Simulation summary

monoclinic Au3GeLa (space group Cm), (010) slab, 13.0 Å thin film by DFT (PBEsol) -> work function 4.19 eV
orthorhombic CGa2Ta4 (space group Pbam), (100) slab, 3.6 Å thin film by r2SCAN meta-GGA -> work function 4.15 eV
NbRuGe (space group P-6m2), (11-20) surface, 10.6 Å film by MGGAC -> work function 4.55 eV
NiPd, slab model of the (11-20) surface, with a thickness of about 8 Å by GAM -> work function 4.50 eV
ZrTiSi2 (space group Pmn21), (100) surface, 7.4 Å film by DFT-LDA -> work function 4.00 eV
tetragonal AuMg4Pd5 (space group P4/mmm), (110) slab, 6.8 Å thin film by HSE03 -> work function 4.27 eV
rhombohedral Ni2Pd2Zn3 (space group R-3m), (10-11) slab, 3.5 Å thin film by r2SCAN meta-GGA -> work function 4.31 eV
hexagonal BaGeNi2 (space group P63/mmc), (10-10) slab, 7.1 Å thin film by r2SCAN meta-GGA -> work function 2.80 eV
tetragonal PdRh5 (space group P4/mmm), (110) slab, 7.6 Å thin film by vdW-DF -> work function 4.96 eV
Y3PdZn3Si2 (space group P-62m), (10-10) surface, 5.9 Å film by r2SCAN+SOC -> work function 3.09 eV
SrIrRh2Ga4 (space group R-3m), (10-10) surface, 4.8 Å film by DFT (PBEsol) (remark: doubtful: the cells may differ in a second way, such as a distortion that only some of them made, so their differences needn't come from the stated change) -> work function 4.13 eV
rhombohedral Co5FePd (space group R3m), (11-20) slab, 6.3 Å thin film by r2SCAN meta-GGA -> work function 4.42 eV
VPd2Ag (space group P4/mmm), (110) surface, 5.9 Å film by r2SCAN meta-GGA -> work function 4.54 eV
hexagonal HfNiP (space group P63/mmc), (11-20) slab, 5.5 Å thin film by DFT-LDA -> work function 4.60 eV
tetragonal Al5Rh4Ta (space group P4/mmm), (110) slab, 8.3 Å thin film by HSE06 hybrid DFT -> work function 4.57 eV
orthorhombic Hf2MoPtSi2 (space group Pmn21), (100) slab, 11.1 Å thin film by r2SCAN meta-GGA -> work function 4.03 eV